DFT results

When the dissociation of adsorbed MoCl4 into adsorbed MoCl3 and Cl on O-precovered Mo(110) (6.2 O atoms per nm²) (1.12 nm² surface supercell) is calculated with harmonic transition-state theory on RPBE//rev-vdW-DF2 (remark: the layer rearranges into a higher form than its reference, and a lower one may exist; it may split as it lands; may be too fast, as any rise to the separated fragments isn't counted), the lg(k_fwd/s⁻¹) at 200 °C is 7.7, the lg(k_fwd/s⁻¹) at 300 °C is 8.6 and the lg(k_fwd/s⁻¹) at 400 °C is 9.2. We ran harmonic transition-state theory on r2SCAN+rVV10//rev-vdW-DF2 on the reaction Ru(OH)* → Ru* + OH* on Ru(10-11) (remark: the same calculation in rev-vdW-DF2 missed its lab check on barriers) and found that its lg(k_fwd/s⁻¹) at 200 °C is 3.6, its lg(k_fwd/s⁻¹) at 300 °C is 5.0, its lg(k_fwd/s⁻¹) at 400 °C is 5.9 and its 300 °C reverse rate constant per site at unit coverages, log10(k/s⁻¹) is 7.3. We ran harmonic transition-state theory on RPBE//rev-vdW-DF2 on *Si2Cl6 → *SiCl2SiCl3 + *Cl on CoSi2(111) (Si-terminated) (remark: the reactant is unbound in this method, so this means little) and found that its lg(k_fwd/s⁻¹) at 200 °C is -1.6, its lg(k_fwd/s⁻¹) at 300 °C is 0.9 and its lg(k_fwd/s⁻¹) at 400 °C is 2.6. We ran harmonic transition-state theory on RPBE//rev-vdW-DF2 on dissociation of adsorbed Si3H8 into SiH3SiHSiH3* and H* on Si-terminated t-WSi2(112) (tetragonal) (remark: the reactant is unbound in this method, so this means little) and found that its lg(k_fwd/s⁻¹) at 200 °C is 8.3, its lg(k_fwd/s⁻¹) at 300 °C is 8.9 and its lg(k_fwd/s⁻¹) at 400 °C is 9.4. We ran harmonic transition-state theory on RPBE//rev-vdW-DF2 on N2H4* dissociation into NH2NH* + H* on the Rh(111) surface at an acac coverage of 1.9 nm⁻² (1.57 nm² cell, acac: acetylacetonate) (remark: the barrier may be too high, as the path starts above the reactants' lowest state) and found that its lg(k_fwd/s⁻¹) at 200 °C is 3.6, its lg(k_fwd/s⁻¹) at 300 °C is 5.5, its lg(k_fwd/s⁻¹) at 400 °C is 6.8 and its 300 °C reverse rate constant per site at unit coverages, log10(k/s⁻¹) is 4.7. We ran harmonic transition-state theory on RPBE//rev-vdW-DF2 on SiCl* + H* → HCl* + Si* on the mixed nickel–silicon-terminated (111) surface of NiSi and found that its log10 of the forward rate constant in s⁻¹ at 200 °C, per site at unit coverages is -4.9, its log10 of the forward rate constant in s⁻¹ at 300 °C, per site at unit coverages is -1.8, its log10 of the forward rate constant in s⁻¹ at 400 °C, per site at unit coverages is 0.4 and its 300 °C reverse rate constant per site at unit coverages, log10(k/s⁻¹) is 10.0. When dissociation of adsorbed cyclo[CH(SiH2)CHCHCHCH] into adsorbed Cp and adsorbed SiH2 on Si-terminated C54-TiSi2(111) is calculated with harmonic transition-state theory on RPBE//rev-vdW-DF2, the lg(k_fwd/s⁻¹) at 200 °C is 6.6, the lg(k_fwd/s⁻¹) at 300 °C is 7.6 and the lg(k_fwd/s⁻¹) at 400 °C is 8.4. When the reaction Ir(acac)* + H* → Ir* + Hacac* on Ir(211) (Hacac: acetylacetone (enol), acac: acetylacetonate) is calculated with harmonic transition-state theory on optB88-vdW//rev-vdW-DF2 (remark: the same calculation in rev-vdW-DF2 missed its lab check on barriers; a much lower path may exist; DFT didn't follow the whole path), the log10 of the forward rate constant in s⁻¹ at 200 °C, per site at unit coverages is 1.5, the log10 of the forward rate constant in s⁻¹ at 300 °C, per site at unit coverages is 3.6, the log10 of the forward rate constant in s⁻¹ at 400 °C, per site at unit coverages is 5.0 and the 300 °C reverse rate constant per site at unit coverages, log10(k/s⁻¹) is 8.6.